DFT results

crystal & case & method & remark & result \\
\hline
pristine Ru(0001) & reaction OctPO3H2 → C8H18O3P* + H* (by C-H scission; OctPO3H2 = octylphosphonic acid), simulation cell cross-section 1.57 nm² & optB88-vdW//r2SCAN+rVV10 & not checked against measurements & E(adsorbed products) − E(separated reactants), with the surface annealed -2.22 eV \\
the reaction IrI2* → IrI* + I* on Ir(111) & - & RPBE//rev-vdW-DF2 & this method puts whole depositions too far uphill & reaction energy with each species adsorbed separately -0.38 eV \\
amorphous HfO₂ with 6.7 OH nm⁻² after the reaction O-H* + MoO₂Cl₂ → O-MoO₂Cl* + HCl & reaction MoO2Cl* + H2 → MoHO2* + HCl, simulation cell cross-section 1.19 nm² & ωB97M-V//r2SCAN+rVV10 & not checked against measurements; one patch of a glass that a learned potential made & net reaction energy with reactants and products at infinite separation 1.19 eV \\
a-SiO₂ with an OH site density of 4.1 sites/nm² & reaction O-[C3H9Si]* + MoF6 → O-MoF5* + [C3H9Si]F at a full inhibitor layer of (dimethylamino)trimethylsilane (bound by SiMe3(NMe2) + H* → SiC3H9* + C2H7N; 2.8 per nm²), less one molecule per cell,, simulation cell cross-section 1.45 nm² & optB88-vdW//r2SCAN+rVV10 & not checked against measurements; one patch of a glass that a learned potential made; the slab has a lower form & final-state energy with products adsorbed, relative to reactants at infinite separation -0.54 eV \\
surface reaction N₂H₄(ad) → NH₂NH(ad) + H(ad) on ethylbenzene-modified Mo(110) (1.1 molecules nm⁻²) & 1.75 nm² cell, PhEt: ethylbenzene & optB88-vdW//rev-vdW-DF2 & not checked against measurements & reaction energy with each species adsorbed separately -1.28 eV \\
(2×1) Si(100) with Cl on every dimer atom, one each & etch step (*Si)GeCl3 + Cl(g) → *Si• + GeCl4(g) (Cl• breaking the last Ge-Si back bond, from the Ge side; once the site has reacted with 2 Cl2; Ge in place of the reacting Si atom), 1.18 nm^2 surface supercell & HSE06-D3(BJ)//r2SCAN+rVV10 & not checked against measurements; includes the strain of a crowded layer; its electronic state is in doubt; without the halogen atom's spin-orbit coupling & reaction energy from the separated reactants to the adsorbed products, before desorption -3.95 eV \\
reaction Rh(Cp)* → Rh(cyclo[CCHCHCHCH])* + H* on Rh(111) & - & optB88-vdW//rev-vdW-DF2 & this method puts whole depositions too far uphill & reaction energy with each species adsorbed separately 0.07 eV \\
reaction Ti(N(CH3)2)2Cl2* + Al(N(CH3)2)2* → Al(N(CH3)2)2Cl* + Ti(N(CH3)2)2Cl* on Al-terminated γ-TiAl(110) & - & optB88-vdW//rev-vdW-DF2 & this method puts whole depositions too far uphill & reaction energy with each species adsorbed separately -0.11 eV \\
the reaction SiCl2N(C(CH3)(NCH3))(CH3)* → SiClN(C(CH3)(NCH3))(CH3)* + Cl* on Si-terminated CoSi2(111) & - & optB88-vdW//rev-vdW-DF2 & not checked against measurements & reaction energy with each species adsorbed separately 0.26 eV \\
pristine W(110) & reaction Hf(NMe2)4 → Hf(NMe2)3* + NMe2* (Hf(NMe2)4 = tetrakis(dimethylamido)hafnium) at a full inhibitor layer of benzaldehyde (bound by benzaldehyde → C7H5O* + ½ H2; 2.0 per nm²), simulation cell cross-section 1.48 nm² & rev-vdW-DF2//r2SCAN+rVV10 & not checked against measurements; the inhibitors move aside, over an unknown barrier & final-state energy with products adsorbed, relative to reactants at infinite separation -1.39 eV \\
H atom transfer from adsorbed SiH₂Br to the Si-terminated C54-TiSi₂(111) surface, leaving SiHBr* & - & rev-vdW-DF2 & not checked against measurements & reaction energy with each species adsorbed separately -0.21 eV \\
CNH₂* → CNH* + H* on Co(0001) & - & RPBE//rev-vdW-DF2 & not checked against measurements & reaction energy with each species adsorbed separately 0.19 eV \\
the reaction TaCl5* + H* → TaCl4* + HCl* on Al-terminated Al3Ta(110) & - & RPBE//rev-vdW-DF2 & this method puts whole depositions too far uphill; the program warned about an electronic state & reaction energy with each species adsorbed separately 0.20 eV \\
the reaction Al(N(CH3)2)2(acac)* → Al(N(CH3)2)2* + acac* on Al/Ir-terminated IrAl(110) & acac: acetylacetonate & optB88-vdW//rev-vdW-DF2 & this method puts whole depositions too far uphill & reaction energy with each species adsorbed separately 0.21 eV \\
clean (110) surface of GaSb & reaction N (adatom) + Sb (top layer) → N (top layer) + Sb (adatom) (an adatom's exchange into the top layer), periodic surface cell, 1.58 nm² & r2SCAN+rVV10 & not checked against measurements; other bonds change too & reaction energy (ΔE_rxn) 0.29 eV \\
CH₂CH_ad → CH₂C_ad + H_ad on δ-Ni₂Si (100) (Ni-terminated, axes b < a < c) & - & RPBE//rev-vdW-DF2 & not checked against measurements & reaction energy with each species adsorbed separately 0.41 eV \\
CH₃CH(ads) → CH₃C(ads) + H(ads) on Al₃Sc(111) with mixed Al/Sc termination & - & rev-vdW-DF2 & not checked against measurements & reaction energy with each species adsorbed separately 0.52 eV \\
otherwise H-covered Si(111) & reaction Br* + H* → HBr(g) (recombinative desorption) at two neighbouring top atoms (Ge-Br and Ge-H), 1.15 nm² cell & r2SCAN+rVV10 & not checked against measurements & net reaction energy to the desorbed, separated products 2.67 eV; reaction energy with products still adsorbed 2.38 eV; desorption energy E_des (gaseous product) 0.29 eV \\
reaction Ni(tmeda)Cl2* + H* → Ni(tmeda)Cl* + HCl* on Si-terminated NiSi2(111) & tmeda: tetramethylethylenediamine & RPBE//rev-vdW-DF2 & this method puts whole depositions too far uphill & reaction energy with each species adsorbed separately -0.17 eV \\
bare Cu(111) & reaction Ru(tmm)(CO)3 → Ru(tmm)(CO)2* + CO* (Ru(tmm)(CO)3 = tricarbonyl(trimethylenemethane)ruthenium) at a full inhibitor layer of 1,3-dimethylimidazol-2-ylidene (bound by IMe → C5H7N2* + ½ H2; 3.4 per nm²), 1.48 nm² cell & rev-vdW-DF2//r2SCAN+rVV10 & not checked against measurements & final-state energy with products adsorbed, relative to reactants at infinite separation -0.02 eV \\
Me-amd loss from adsorbed Al(Me-amd)I2, giving AlI₂* + Me-amd*, on Al/Co-terminated CoAl(110) & Me-amd: N,N'-dimethylacetamidinate & rev-vdW-DF2 & this method puts whole depositions too far uphill; an adsorbate has partly split; a bond is so stretched that an adsorbate may be little more than its pieces & reaction energy with each species adsorbed separately 0.54 eV \\
formation of 2 iodine adatoms from adsorbed I2 on silicon-terminated tetragonal MoSi₂(112) & - & rev-vdW-DF2 & not checked against measurements & reaction energy with each species adsorbed separately -1.93 eV \\